Computed values

Compound & Symmetry & Case & experimental value & Method & Remark & Formation energy [eV] \\
\hline
stishovite (silicon(IV) oxide) & P4_2/mnm, No. 136 & neutral Si vacancy defect, O-rich case, periodic cell with 24 atoms & - & SevenNet-l3i5 (machine-learned potential) & - & 6.42 \\
SiC & I-4m2 & neutral C vacancy, under -1.2% of biaxial strain in the (001) plane, 32-atom cell, Si-rich & - & BLYP & doubtful: it includes the strain energy of another functional's geometry & 3.73 \\
WC-type tantalum(III) nitride & - & neutral interstitial H, Ta-rich case, periodic cell with 36 atoms & - & DFT-r2SCAN & - & 1.10 \\
marshite (cuprous iodide) & - & neutral I vacancy defect, I-rich case, periodic cell with 32 atoms & - & DFT-PBEsol & - & 2.67 \\
tetragonal IrTiO4 & P-42_1m, No. 113 & neutral O vacancy defect (next to 1 Ir and 2 Ti), 24-atom host supercell, chemical potentials taken from the elemental phases & - & vdW-DF-cx & doubtful: it includes the strain energy of another functional's geometry & 4.07 \\
monoclinic ordered Si0.5Ge0.5 & P2_1, No. 4 & neutral Si vacancy defect (site 1 of 8), Ge-rich case, periodic cell with 32 atoms & - & DFT-r2SCAN & doubtful & 3.65 \\
InSi2TaO8 & I-4m2 & neutral O interstitial, 36-atom cell, from the pure elements & - & DFT-PBE & - & 2.53 \\
rhombohedral ordered AlTe0.5Se0.5 & R3m, No. 160 & neutral antisite Se on the Te sublattice, 52-atom host supercell, chemical potentials taken from the elemental phases & - & PET-OMat-S+D3(BJ) (machine-learned potential) & - & -0.87 \\
hexagonal titanium monoarsenide & P6_3/mmc, No. 194 & neutral As vacancy defect (site 2 of 2), Ti-rich case, periodic cell with 32 atoms & - & DFT-PBE & - & 1.52 \\
rhombohedral Al2BiScO6 & R3, No. 146 & neutral Al vacancy defect (site 2 of 2), 40-atom host supercell, chemical potentials taken from the elemental phases & - & PET-OMat-S (machine-learned potential) & - & 9.27 \\
orthorhombic PbFCl & Pmmn, No. 59 & neutral Cl vacancy defect, -2% biaxial (100) strain, 24-atom supercell, elemental reference states & - & DFT (LDA) & doubtful: it includes the strain energy of another functional's geometry & 3.92 \\
TaNb2P3 & P-6m2 & neutral P vacancy (next to 3 Nb and 3 Ta), 24-atom cell, from the pure elements & - & PET-OMat-S (machine-learned potential) & - & 4.31 \\
AlTi2C MAX phase & - & neutral Ti vacancy defect, 32-atom host supercell, chemical potentials taken from the elemental phases & - & DFT (LDA) & doubtful: it includes the strain energy of another functional's geometry & 5.98 \\
trigonal ordered PtS0.5Se1.5 & P-3m1, No. 164 & neutral Se vacancy defect (site 2 of 3), 36-atom host supercell, chemical potentials taken from the elemental phases & - & SevenNet-l3i5 (machine-learned potential) & doubtful: it includes the strain energy of another functional's geometry & 0.83 \\
orthorhombic TiSi2O6 & C222, No. 21 & neutral O vacancy defect (next to 2 Si), 36-atom host supercell, chemical potentials taken from the elemental phases & - & DFT-PBE & doubtful & 5.45 \\
rhombohedral ordered MgGe0.5Si0.5O3 & R3, No. 146 & neutral O vacancy defect (site 2 of 2), 40-atom host supercell, chemical potentials taken from the elemental phases & - & DFT (LDA) & doubtful: it includes the strain energy of another functional's geometry & 6.62 \\
rock-salt lead monoselenide & - & neutral antisite Se on the Pb sublattice, Pb-rich case, periodic cell with 32 atoms & - & DFT-PBEsol & doubtful: it includes the strain energy of another functional's geometry & 3.40 \\
3R-gallium monoselenide & - & neutral Ga vacancy defect (site 1 of 2), Se-rich chemical potentials, 64 atoms per supercell, biaxial ε∥ = +2% in (0001) & - & PET-MAD-S 1.6 (machine-learned potential) & doubtful: it includes the strain energy of another functional's geometry & 1.22 \\
In2Ga2AsSb3 & P1 & neutral In-on-Ga antisite (next to 1 As and 3 Sb), 32-atom cell, from the pure elements & - & MACE-MPA-0 (machine-learned potential) & - & 0.12 \\
orthorhombic ordered Hf0.25Zr0.75O2 & Pmm2, No. 25 & neutral antisite Hf on the Zr sublattice (site 1 of 2), 24-atom host supercell, chemical potentials taken from the elemental phases & - & DFT (LDA) & doubtful: it includes the strain energy of another functional's geometry & -0.21 \\
beta-niobium subnitride & P-31m, No. 162 & neutral N vacancy defect (site 1 of 2), Nb-rich case, periodic cell with 27 atoms & - & DFT-PBEsol & - & 0.52 \\
Be & P63/mmc & neutral Be vacancy, 36-atom cell, from the pure elements & Be (hcp, P63/mmc): vacancy formation energy = 0.86 eV & PET-MAD-S 1.6 (machine-learned potential) & - & 1.02 \\
tetragonal ruthenium monoaluminide & P4/mmm, No. 123 & neutral antisite Ru on the Al sublattice, Al-rich chemical potentials, 32 atoms per supercell, biaxial ε∥ = -2.4% in (001) & - & PET-OMAD-S (machine-learned potential) & - & 3.05 \\
HfZrO4 & Pc & neutral Hf vacancy, 24-atom cell, from the pure elements & - & MACE-MPA-0+D3(BJ) (machine-learned potential) & - & 16.32 \\
Bi3Sb3Se4S2 & P3m1 & neutral Se vacancy (site 1 of 4), 36-atom cell, from the pure elements & - & PET-OMat-S (machine-learned potential) & doubtful: it includes the strain energy of another functional's geometry & 1.52 \\
anhydrous sodium sulfate-III & - & neutral Na vacancy defect (4-fold site), 28-atom host supercell, chemical potentials taken from the elemental phases & - & MACE-MPA-0 (machine-learned potential) & - & 4.04 \\
Hf2Ti4C3N3 & Cm & neutral C vacancy (next to 1 Hf and 5 Ti), 36-atom cell, from the pure elements & - & DFT-PBEsol & - & 0.81 \\
trigonal PtTiSe4 & P-3m1, No. 164 & neutral Se vacancy defect (next to 3 Pt), 24-atom host supercell, chemical potentials taken from the elemental phases & - & DFT-PBEsol & doubtful: it includes the strain energy of another functional's geometry & 1.91 \\
ordered In0.5Ga0.5Se0.5Te0.5 & - & neutral antisite Te on the Se sublattice in a sheet, 36-atom host supercell, chemical potentials taken from the elemental phases & - & SevenNet-l3i5 (machine-learned potential) & - & 0.35 \\
trigonal Cd3SSeTe & P3m1, No. 156 & neutral interstitial Ar, 24-atom host supercell, chemical potentials taken from the elemental phases & - & PET-OMAD-S (machine-learned potential) & - & 2.27 \\
tetragonal ordered Si0.5Ge0.25Sn0.25 & P-4m2, No. 115 & neutral antisite Sn on the Si sublattice, +2.4% biaxial (001) strain, 32-atom supercell, elemental reference states & - & DFT-PBE & - & 0.07 \\
rhombohedral ordered Ge1.5Si1.5N4 & R3, No. 146 & neutral interstitial O, 28-atom host supercell, chemical potentials taken from the elemental phases & - & RPBE & doubtful: it includes the strain energy of another functional's geometry & 1.23 \\